First-principles data

1. short-circuited Al/PbZr0.5Ti0.5O3/Al heterostructure (tetragonal P4mm film, all layers (001)-oriented), 16 cation planes thick, ending in (Zr,Ti)O2 below and PbO above, ordered alloy, fcc Al strained to fit the film, abrupt single-domain model, polarized away from the top interface, at the interface that the polarization points toward: r2SCAN+rVV10 (remark: not checked against measurements) areal density of contacts from the film's Ti to the electrode's Al 12.6 per nm², shortest length of contacts from the film's Ti to the electrode's Al 3.17 Å, mean length of contacts from the film's Ti to the electrode's Al 3.18 Å, areal density of contacts from the film's Zr to the electrode's Al 12.6 per nm², shortest length of contacts from the film's Zr to the electrode's Al 3.17 Å, mean length of contacts from the film's Zr to the electrode's Al 3.18 Å